rearranged form of amorphous HfO2 with F, then modified (O replaced by 2 F: 3.3 per nm²), recoil ejection of HfF from the surface, outward-normal kick to HfF (6× Hf-F surface bonds, Hf at −1.82 Å relative to the highest atom), 1.19 nm² cell area, 0 K, one trajectory, 15.9 eV recoil, fragment comprising the kicked atoms and ligands that remained bound to them, less any that dissociated by r2SCAN molecular dynamics (remark: may be off, as the trajectory didn't conserve energy well; a learned potential made the glass) -> spin moment integrated in the departing fragment's atomic spheres at 14.51 fs 0.00 μ_B, spin moment integrated in the departing fragment's atomic spheres at 26.91 fs 0.00 μ_B, spin moment integrated in the departing fragment's atomic spheres at 43.34 fs 0.00 μ_B, spin moment integrated in the departing fragment's atomic spheres at 65.4 fs 0.00 μ_B, spin moment integrated in the departing fragment's atomic spheres at 89.78 fs 0.00 μ_B, spin moment integrated in the departing fragment's atomic spheres at 115.8 fs 0.00 μ_B